Computed values

## Ga₄NP₃ in P3m1, +2% uniaxial strain along [1-100]
DFT-r2SCAN results
energy relative to the unstrained cell: 2.721 meV/atom
uniaxial stress, positive in tension: 2.510 GPa